{"compound": "Zr₃Pd₂CuZn₃", "space_group": "P6̄2m, No. 189", "method": "r2SCAN", "second-order elastic constant C11 [GPa]": 195, "second-order elastic constant C12 [GPa]": 97.5, "second-order elastic constant C13 [GPa]": 121, "second-order elastic constant C33 [GPa]": 159, "second-order elastic constant C44 [GPa]": 67.9}
{"compound": "Na₃AlF₇", "space_group": "P1̄, No. 2", "method": "r2SCAN", "E_f [eV atom⁻¹]": -3.04}
{"compound": "LiV₂O₅", "space_group": "Pmn2₁, No. 31", "method": "r2SCAN+U", "energy separation to the next valence band of the same spin [eV]": 0.00}
{"compound": "Ca2Mg2Zn", "space_group": "Cmc21", "method": "r2SCAN", "reflectance at a wavelength of 450 nm [%]": 68, "reflectance at a wavelength of 550 nm [%]": 71, "reflectance at a wavelength of 633 nm [%]": 75, "reflectance at a wavelength of 650 nm [%]": 75}
{"compound": "Ca₃Ag₉Ga₂", "space_group": "Immm, No. 71", "method": "r2SCAN", "absorption cross section per unit volume of a small sphere in water from 400 to 700 nm [μm²/μm³]": 25, "absorption cross section per unit volume of a small sphere in water from 700 to 1350 nm [μm²/μm³]": 3.1}
{"compound": "Pt₂InGe", "space_group": "Pmmn, No. 59", "method": "r2SCAN", "electron occupation of the 4s subshell per germanium atom": 1.5, "occupied Ge 4s band center relative to the Fermi level [eV]": -9.23, "electron occupation of the 4p subshell per germanium atom": 2.6, "occupied Ge 4p band center relative to the Fermi level [eV]": -4.41}
{"compound": "Y₂Co₂In₂C", "space_group": "C2/m, No. 12", "method": "r2SCAN", "logarithmic volume derivative of the magnetic moment": 2.17, "bulk modulus [GPa]": 82.7}
{"compound": "KPuGeS₃", "space_group": "P2₁/m, No. 11", "method": "r2SCAN+rVV10", "electron density-of-states effective mass [m_0]": 3.5, "electron effective density of states (Nc) at 300 K [per cm³]": 1.6e+20, "energy distance to the next-lowest conduction band with the same spin orientation [eV]": 0.00, "opposite-spin CB edge relative to the overall CB minimum [eV]": 0.03, "hole effective mass mh* [m_0]": 15, "density of states effective mass of holes [m_0]": 10}